With r2SCAN, we obtain for Hf$_{7}$ZrO$_{16}$ (P1, No. 1) (remark: signs depend on the cell's orientation) a piezoelectric stress coefficient (e21) of 1.39 C/m², a piezoelectric stress coefficient (e22) of 0.59 C/m², a piezoelectric stress coefficient (e23) of 1.32 C/m², a piezoelectric stress coefficient (e24) of 0.00 C/m², a piezoelectric stress coefficient (e25) of 0.02 C/m² and a piezoelectric stress coefficient (e26) of 0.08 C/m².